crystal	symmetry	theory	mean interband ε2 from 800 to 2500 nm
LaTiNbIr2	I-4m2	DFT-r2SCAN	28
La₂Ir₂Au	Immm, no. 71	DFT-r2SCAN	30
Sc₄Pt₂CuAu	R3̄m, no. 166	DFT-r2SCAN	26
Mg₈IrBi₂	C2/m, no. 12	DFT-r2SCAN	32
CaZn₂Al₅	Immm, no. 71	DFT-r2SCAN	58
ZrIrPt₂	P4/mmm, no. 123	DFT-r2SCAN	24
Nb₂Ru₅GaSi₂	P4/mbm, no. 127	DFT-r2SCAN	27
Y₃SbSe₂	Immm, no. 71	r2SCAN+rVV10	3.5